First-principles data

Sn at an W site in a-W36Si14N50, mean value over the sites sampled by RPBE on r2SCAN geometries (remark: not checked against measurements; a learned potential made the glass; the glass settled further at some sites; sites were chosen for an easy hop of the host's atom) → barrier to jump into a neighbouring W vacancy 0.96 eV